Computed values

Q: What does HSE06 give for an arsenic self-interstitial in zinc-blende GaAs [F-43m] (net spin 1 μB at charge 0 and 0 μB at charge -1, in a metastable form at charge 0)?
A: The (−1/0) charge transition level above the VBM is 0.92 eV and the (−1/0) charge transition level below the CBM is 0.43 eV.

Task: estimate the r²SCAN+rVV10 result for a gain peak (mostly the bend of OH bonded to Hf and Si) in the infrared difference spectrum (after less before, reacting groups only, field normal to the surface, 20 cm-1 line width) of the step O-HfCl3* + H2Se → O-HfCl2(SeH)* + HCl (earlier: HfCl4 binds at O-H and loses Cl as HCl) on OH-terminated α-cristobalite SiO2(101) with 4.9 single Si-OH groups per nm² (1.6 nm² cell) (remark: such values missed their lab check in r2SCAN+rVV10; the product may have lower forms).
Answer: harmonic frequency 1116 cm⁻¹

Q: What does r²SCAN+rVV10 give for the reaction Si-H* + Al(OiPr)3 → Si-Al(OiPr)2* + iPrOH (ligand exchange on a hydrogen-ended surface) on Si(100)-(2×1) with a monolayer of hydrogen (one H on every dimerized Si) (1.18 nm² cell) (remark: crowded by its periodic images)?
A: The TS bond length of the new H-O bond is 1.31 Å, the TS bond length of the new Al-Si bond is 2.67 Å, the TS bond length of the scissile Si-H bond is 1.83 Å, the TS bond length of the scissile Al-O bond is 1.79 Å and the lower bound on the magnitude of the unstable-mode frequency at the transition state is 1134 cm⁻¹.

Task: estimate the ωB97X-D3(BJ) result for the reactant complex of the gas-phase abstraction Pt(CH3)2(CO)2 + NH2 → Pt(CH2)(CH3)(CO)2 + NH3 (doublet).
Answer: entropy change from the isolated reactants at 298 K and 1 bar -92.4 J/(mol K), sum of Hirshfeld charges on the atoms of the first reactant 0.01 e and total spin population on the atoms of the first reactant 0.02

Task: estimate the HISS result for the GeO2/Ge(001) interface with As substituting the Ge of a dangling bond backed by two Ge and one O (0.8 Å into the Ge from interface 1) (remark: one site in one model; shallow levels aren't counted).
Answer: equilibrium charge state for any Fermi level position in the Ge gap 0.00 e

Task: estimate the HSE06 result for interstitial Ag in zinc-blende ZnSe [F-43m].
Answer: closest silver–zinc distance, charge state +1 2.64 Å

Q: What does r2SCAN give for an O atom (bonded to 3 Zn; to 4 Zn without the defect; 2.17 Å from the defect) at an O vacancy (charge +2; the missing O was bonded to 4 Zn; nearest metals Zn at 1.9 Å, Zn at 2.1 Å, Zn at 2.4 Å, Zn at 2.9 Å and Zn at 2.9 Å) in amorphous In-Zn mixed oxide with a molar In-to-Zn ratio of 1:3 (remark: not checked against measurements; a learned potential made the glass; without the cell's charged background, about 0.2 eV higher per unit of positive charge; with the core hole its sign may differ)?
A: The initial-state O 1s core-level binding energy shift relative to the O average in the defect-free film is 0.22 eV and the O 1s binding energy shift in the initial-state approximation, relative to the same atom without the defect is 0.35 eV.

Task: estimate the rev-vdW-DF2 result for the reaction HfBr4* + Si* → HfBr3* + SiBr* on Si-terminated HfSi(210) (axes b < c < a).
Answer: d_TS(Hf-Br), breaking bond 3.77 Å, Br-Si separation at the saddle point for the nascent bond 2.33 Å, magnitude of the TS imaginary frequency with the slab atoms held fixed 37 cm⁻¹, net adsorbate charge at the transition state from Bader analysis -0.75 e and zero-point energy correction to the forward activation energy 0.00 eV

Task: estimate the PBEsol result for polar orthorhombic HfO2 (space group 29) with a cation-site Ti fraction of 6.25% ((001) film at +2% biaxial strain, one quasi-random Hf30Ti2O64 cell, uniform polarization reversal with the polar and spacer layers swapping roles) (remark: not checked against measurements; probably an upper bound).
Answer: ΔE_sw (switching barrier) 8.1 meV per formula unit

Task: estimate the HSE06 ΔSCF on r²SCAN+rVV10 geometries result for a surface Al atom (bonded to 3 O, and to I of the adsorbate; 0.2 Å above the adsorbate-free surface's top heavy atom) beside intact adsorbed HI on clean (0001)-oriented α-Al2O3 surface (coverage 0.73 per nm²) (remark: its lab check passed, but had no case like this; its calibration, in a metal, may not carry over; at best metastable, as a reacted form is lower).
Answer: Al 2p3/2 core-level binding energy (CLBE, from the surface's pre-adsorption vacuum level, aligned to one measured peak) 78.64 eV

Q: What does r²SCAN+rVV10 give for the etch step (*Si)GeCl3 + *Si-Cl → *Si-*Si + GeCl4(g), where the two that stay were already bonded before the step (GeCl4 leaving, with a neighbour's Cl; once the site has reacted with 2 HCl) on dimerized Si0.5Ge0.5(100)-(2×1) with all dimer atoms singly capped by chlorine (at the Ge that starts bonded to Cl at 2.15, Cl at 2.15, Cl at 2.15 and Si at 2.43 Å, whose 2.43 Å bond breaks, 1.22 nm² cell) (remark: includes the strain of a crowded layer; may include the relief of strain in an etched pit; one random arrangement of the alloy)?
A: The change in outward dipole moment per cell after the reaction step and removal of any gaseous product, relative to the surface before the step is 0.04 e Å.

Task: estimate the HSE06 result for an osmium atom occupying a zirconium lattice site in monoclinic ZrO2 (charge -3, spin 1/2, about C1 symmetry, nucleus: Zr with 7 O at 2.06 to 2.22 Å, 3.55 Å from the atom with the most spin) (remark: this charge is never the stable one).
Answer: Voronoi atomic spin population ρ 0.003 electrons, s-projected spin magnetization within the atom's PAW sphere 0.001 electrons and atomic d spin population ρ_d (PAW sphere) 0.002 electrons